{"formula": "titanium copper oxide Ti₄Cu₃O₁₂", "sg": "Im3̄", "xc": "r²SCAN", "density of states within about 0.4 eV of the Fermi energy [states/eV per atom]": 0.300}
{"formula": "(100) LaIrRhSnP surface", "sg": "P4/nmm", "case": "8.2 Å film", "xc": "r2SCAN+SOC", "density of states within about 0.2 eV of the Fermi energy [states/eV per atom]": 0.605}
{"formula": "magnesium lead selenide MgPb₄Se₅", "sg": "C2/m", "case": "(100)-oriented surface, 12.2 Å film", "xc": "HSE06", "surface energy per unit area [J/m2]": 0.32}
{"formula": "calcium iridium copper nitride Ca₂IrCuN", "sg": "P4/mmm", "case": "neutral Cu vacancy, 30-atom cell", "xc": "HSE06", "density of states within about 0.4 eV of the Fermi energy [states/eV per atom]": 0.320}
{"formula": "manganese tungsten oxide MnWO₄", "sg": "Cmcm", "xc": "PBEsol+DMFT", "remark": "not the ground state", "maximum dynamically screened moment of a d shell in the paramagnetic state [Bohr magnetons]": 4.811, "largest instantaneous d-electron local moment [Bohr magnetons]": 4.831}
{"formula": "(100) K₅H₃F₂ surface", "sg": "C2/m", "case": "11.1 Å film", "xc": "r²SCAN", "IP [eV]": 2.98}
{"formula": "BaSrZnSeO₆", "sg": "F4̄3m", "xc": "BLYP+D3(BJ)", "remark": "doubtful: the cell and its end members may not have kept one structure", "mixing energy relative to Ba₂ZnSeO₆ and Sr₂ZnSeO₆ in the Fm3̄m structure [meV/atom]": 9.108}
{"formula": "Ca₂Ir₄ZnGa₃ intermetallic", "sg": "P4̄m2", "case": "Ga-site Al (5-fold site), 6.67% Al", "xc": "PBEsol", "density of states within about 0.4 eV of the Fermi energy [states/eV per atom]": 0.404}
{"formula": "lanthanum nickel aluminum germanide La₂NiAl₄Ge₂", "sg": "I4/mmm", "case": "(100)-oriented surface, 6.3 Å film", "xc": "PBEsol", "surface energy per unit area [J/m2]": 1.21}
{"formula": "Zn₃Se₂Te", "sg": "I4̄m2", "case": "Se-site Bi, 1 in 10", "xc": "LDA", "remark": "doubtful", "total magnetization of the cell [Bohr magnetons]": 0.325, "max. atomic spin moment ms [Bohr magnetons]": 0.142}
{"formula": "Sr₃Zn₃Cd₂InGa₆", "sg": "C2", "xc": "PBEsol", "density of states within about 0.4 eV of the Fermi energy [states/eV per atom]": 0.332}
{"formula": "barium strontium rhodium oxide BaSr₂RhO₅", "sg": "Immm", "case": "Rh-site In, 1 in 4", "xc": "HISS", "total magnetization of the cell [Bohr magnetons]": 4, "max. atomic spin moment ms [Bohr magnetons]": 1.194}
{"formula": "AuCu₂SiS₄", "sg": "I4̄2m", "case": "neutral Si vacancy, 32-atom cell, from the pure elements", "xc": "r²SCAN", "formation energy E_f [eV]": 4.03}
{"formula": "CaSiN2", "sg": "I-42d", "case": "(110) surface, 9.2 Å film", "xc": "LDA", "remark": "doubtful: it includes the strain energy of another functional's geometry", "surface energy per unit area [J/m2]": 1.90}
{"formula": "Cs₂SnCl₂At₂", "sg": "I4/mmm", "xc": "r2SCAN+D3(BJ)", "calculated widest gap in the density of states around EF [eV]": 1.691, "calculated gap between the highest occupied and lowest unoccupied levels [eV]": 1.691}
{"formula": "wolframite-type MgWO₄", "sg": "P2/c", "case": "Mg-site Mo, 1 in 4", "xc": "r²SCAN", "remark": "doubtful: two programs disagree under PBEsol", "max. atomic spin moment ms [Bohr magnetons]": 1.869}
{"formula": "Ta6WMo", "sg": "I4/mmm", "case": "(100) surface, 4.6 Å film", "xc": "HSE06", "remark": "doubtful: it includes the strain energy of another functional's geometry", "surface energy per unit area [J/m2]": 2.88}
{"formula": "MgZr2Rh", "sg": "P4mm", "xc": "PET-OMAD-S (machine-learned potential)", "incompressibility [GPa]": 88}
{"formula": "strontium nickel hydride Sr₂NiH₄", "sg": "I4/mmm", "xc": "HSE06", "unit cell dimension a [angstrom]": 3.775, "c [angstrom]": 14.20, "ρ [g/cm^3]": 3.907, "mean NN distance [angstrom]": 2.035, "mean interatomic distance between strontium and its 8 nearest neighbouring atoms [angstrom]": 2.561}
{"formula": "YCuOSe", "sg": "P4/nmm", "case": "(100) surface, 5.8 Å film", "xc": "WC", "remark": "doubtful: it includes the strain energy of another functional's geometry", "surface energy per unit area [J/m2]": 1.16}
{"formula": "W₂Mo₂Co intermetallic", "sg": "Cm", "case": "(010)-oriented surface, 4.7 Å film", "xc": "PBEsol", "surface energy per unit area [J/m2]": 3.39}
{"formula": "(001) Ti₂GeO₆ surface", "sg": "P4₂/mnm", "case": "4.4 Å film", "xc": "SevenNet-0+D3(BJ) (machine-learned potential)", "surface energy per unit area [J/m2]": 2.29}
{"formula": "Ti2MnIn", "sg": "P4/mmm", "case": "(110) surface, 8.5 Å film", "xc": "WC", "density of states within about 0.2 eV of the Fermi energy [states/eV per atom]": 0.796}
{"formula": "MgSiO₃ post-perovskite", "case": "Mg-site Nb, 1 in 12", "xc": "DD-r2SCANH", "calculated widest gap in the density of states around EF [eV]": 4.627, "calculated gap between the highest occupied and lowest unoccupied levels [eV]": 3.912, "total magnetization of the cell [Bohr magnetons]": 1, "max. atomic spin moment ms [Bohr magnetons]": 0.623, "experiment": "undoped MgSiO3 (enstatite, Pbca): band gap = 8.8 eV (300 K, normal-incidence specular reflectance)"}